Simulation summary

Q: What does LAK ΔSCF on r²SCAN geometries give for an O atom (neighbours Zn at 1.86 Å (which has 4 O), Zn at 1.90 Å (4 O), In at 2.09 Å (6 O); 2.34 Å from the defect) at interstitial H (charge -1; as H on metal; nearest metals In at 1.9 Å, In at 2.0 Å, Zn at 2.5 Å, Zn at 2.8 Å and In at 3.0 Å) in amorphous In-Zn mixed oxide with a molar In-to-Zn ratio of 2:1 (remark: not checked against measurements; a learned potential made the glass; usually not the lowest form at this charge; without the cell's charged background, about 0.2 eV higher per unit of positive charge)?
A: The O 1s core-level shift (CLS) from the mean O binding energy in the pristine film is -0.65 eV.

Task: estimate the rev-vdW-DF2 result for gaseous Gd(C5Me5)2(C6H8N) (C6H8N has SMILES Cc1ccc(C)[n-]1) (from the crystal with space group P21/c, 4 formula units per primitive cell, hypothetical packing copied from the Y analogue).
Answer: μ 3.32 D, mean Gd–N bond distance 2.307 angstrom and mean Gd–C bond distance 2.688 angstrom

Task: estimate the r2SCAN result for an As vacancy with added Cl near the Al2O3/As-terminated In0.5Ga0.5As(001) interface (1.1 Å into the In0.5Ga0.5As from interface 1, the upper As-terminated (001) face of In0.5Ga0.5As against Al2O3) (remark: one site in one model; one charge is only metastable; the glass itself may hold the carrier; includes a wider rearrangement of the stack; its depth differs with its charge; the same calculation in HSE06 missed its lab check).
Answer: +2/0 trap level above the In0.5Ga0.5As valence band edge 0.42 eV and +1/0 trap level above the In0.5Ga0.5As valence band edge 0.28 eV

Task: estimate the r2SCAN result for an O atom (bonded to 3 Ga; 3.56 Å from the defect) at interstitial H (charge +1; as a hydroxyl; nearest metals Ga at 2.4 Å, Ga at 2.4 Å, Ga at 2.6 Å, Ga at 2.7 Å and Ga at 3.4 Å) in non-crystalline Ga2O3 (remark: not checked against measurements; a learned potential made the glass; without the cell's charged background, about 0.2 eV higher per unit of positive charge; with the core hole its sign may differ).
Answer: initial-state contribution to the O 1s binding energy shift from the average over O atoms in the defect-free film -0.44 eV and initial-state oxygen 1s core-electron binding energy minus that of the same atom without the defect 0.29 eV

Q: What does HSE06 on r²SCAN geometries give for a Zn atom (bonded to 4 O; 2.48 Å from the defect) at interstitial H (charge -1; as H on metal; nearest metals In at 1.8 Å, Zn at 2.4 Å, Zn at 2.5 Å, In at 2.8 Å and Zn at 3.0 Å) in amorphous In-Ga-Zn oxide (In:Ga:Zn = 2:1:3) (remark: such values missed their lab check; a learned potential made the glass; usually not the lowest form at this charge)?
A: The zinc-67 quadrupolar coupling C_Q is 21.5 MHz.

Task: estimate the HSE06 on r²SCAN geometries result for an In atom (neighbours O at 2.15, 2.16, 2.16, 2.19 and 2.21 Å; nearest metal In at 3.25 Å; 4.23 Å from the defect) at an O vacancy holding one H (charge 0; as H on metal; the missing O was bonded to 2 In and 2 Zn; nearest metals Zn at 2.0 Å, In at 2.1 Å, In at 2.1 Å, Zn at 3.2 Å and Zn at 3.5 Å) in amorphous In-Ga-Zn oxide (In:Ga:Zn = 5:1:3) (remark: a learned potential made the glass; it may ionize in a larger cell; this form is never the stable one in HSE06).
Answer: atomic s spin population ρ_s in the PAW sphere 0.002 electrons, atomic p spin population (PAW sphere) 0.000 electrons and l = 2 spin population in the atom's PAW augmentation sphere 0.000 electrons

Task: estimate the optB88-vdW on rev-vdW-DF2 geometries result for an ordered monolayer of the carboxylic acid C7HF5O2 (R-COOH → RCOO* + H*, R = pentafluorophenyl, H* on a surface anion) on bare rutile TiO2(110) (2.09 molecules per nm², 2 per cell) (remark: this kind of calculation missed its lab check; sensitive to the slab's thickness; such changes were mostly too negative).
Answer: Φ_coated − Φ_uncoated (step in E_vac at zero band bending) -0.55 eV

Task: estimate the r²SCAN + one-dimensional multiphonon theory with HSE06 coupling result for the point defect Ag(Ti) in tetragonal strontium titanate (net spin 1 μB at charge 0 and 2 μB at charge -1) (remark: one charge is never the lowest (negative U); depends on the cell's size; may include a distortion of the host itself; other routes probably dominate; such values missed their lab check badly, and real capture can be far faster).
Answer: direct multiphonon-emission cross section for valence-band hole capture at 300 K, q = -1 1.1e-15 cm²

Task: estimate the HSE06 at r²SCAN's lattice result for a S(N)-Fe(Ga) pair in gallium nitride (GaN) (charge 0, Cs symmetry, local vibrational mode: the 2nd highest of 3, in a phonon gap) (remark: its lab check passed, but had no case like this).
Answer: harmonic vibrational frequency 406 cm⁻¹

Q: What does HSE06 give for the point defect Re(Ca) in cubic calcium fluoride?
A: The d_min(Re–F), q = +4 is 1.91 angstrom, the off-center distance of the Re dopant, charge state +4 is 0.03 angstrom, the d_min(Re–F), q = +3 is 2.00 angstrom, the off-center distance of the Re dopant, charge state +3 is 0.01 angstrom, the d_min(Re–F), q = +2 is 2.07 angstrom and the off-center distance of the Re dopant, charge state +2 is 0.00 angstrom.

Task: estimate the harmonic transition-state theory on RPBE//rev-vdW-DF2 result for the reaction CH3N(CH)CH2* → CH3N(CH)CH* + H* on Pt(111).
Answer: log10 of the forward rate constant in s⁻¹ at 200 °C 5.0, log10 of the forward rate constant in s⁻¹ at 300 °C 6.4, log10 of the forward rate constant in s⁻¹ at 400 °C 7.4 and log10 of the reverse rate coefficient in s⁻¹ per surface site at 300 °C, for unit coverages of the reacting species 6.9

Q: What does one-shot HSE06 on r²SCAN+rVV10 orbitals and geometries give for a freestanding (111)-oriented ZrO2 thin film 5 cation layers thick, cut from the ferroelectric orthorhombic Pca2_1 phase (polar axis c, with 4 H2O taken up on each face per 46 Å² cell) (remark: this method missed its lab check; some molecules are loosely bound and turn easily; sensitive to the arrangement of H; the k-mesh can miss a band edge)?
A: The ionisation energy I from bulk E_v at the surface with negative bound charge is 7.17 eV.

Task: estimate the ωB97M-V/SMD//B3LYP-D4 with no outer waters result for the aqueous conversion of [Hf(C4H4O4)(OH)2(H2O)2] (octahedral, singlet, ligand bound by 2 carboxyl O) to [Hf(C4H4O4)(OH)2(H2O)3] (pentagonal bipyramidal, singlet, ligand bound by 2 carboxyl O) (balanced by liquid water; ligand, in any protonation state: succinate) (remark: not checked against measurements).
Answer: standard Gibbs free energy change at 25 °C 20.2 kJ mol⁻¹

Q: What does HSE06+D3(BJ)//r²SCAN+rVV10 give for a 2-atom Mg cluster on β-Si3N4(10-10) with 4.5 NH2 and 4.5 NH per nm² (lowest form found, unreacted with the surface) (remark: the same calculation in r2SCAN+rVV10 missed its lab check)?
A: The energy gain per atom on clustering of isolated adatoms (positive if clustering is favourable) is 0.10 eV, the energy required to detach a single atom from the cluster onto the bare surface as an isolated adatom is 0.20 eV and the binding energy per atom relative to free atoms (positive = bound) is 0.61 eV.

Task: estimate the G0W0@ωB97X-D3(BJ)//ωB97X-D3(BJ) result for gaseous AsO2(OH) (name: hydroxodioxoarsenic) (remark: not checked against measurements).
Answer: binding energy of occupied level 8, counted from the highest, with levels of like energy grouped 20.8 eV, binding energy of occupied level 9, counted from the highest, with levels of like energy grouped 30.1 eV, binding energy of occupied level 10, counted from the highest, with levels of like energy grouped 31.1 eV and binding energy of occupied level 11, counted from the highest, with levels of like energy grouped 33.7 eV

Q: What does PBEsol give for cobalt disilicide (CoSi2) (Fm-3m, cubic) (fluorite-type structure, in tension along [211], other stresses relaxed) (remark: the same calculation in r2SCAN missed its lab check; in r2SCAN an instability sets in before the peak)?
A: The ideal tensile strength σ_ideal at the first Cauchy stress maximum is 30.3 GPa.